When a tin diselenide/copper tungsten sulfide heterobilayer is calculated with r2SCAN+rVV10 with HSE06 band edges (remark: this method failed a lab check: barrier for holes), the valence band step from SnSe₂ to Cu₂WS₄ is 0.125 eV.
We ran r2SCAN+rVV10 with HSE06 band edges on a CdPSe₃/bismuth telluride heterobilayer (remark: this method failed a lab check: barrier for holes) and found that its valence band step from CdPSe₃ to Bi₂Te₃ is 0.622 eV.
When a molybdenum sulfide selenide/molybdenum disulfide heterobilayer is calculated with r2SCAN+rVV10 with HSE06 band edges (remark: this method failed a lab check: barrier for holes), the valence band step from MoSeS to MoS₂ is 0.0621 eV.
When a palladium disulfide/hafnium diselenide heterobilayer is calculated with r2SCAN+rVV10 with HSE06 band edges (remark: this method failed a lab check: barrier for holes), the valence band step from PdS₂ to HfSe₂ is 0.341 eV.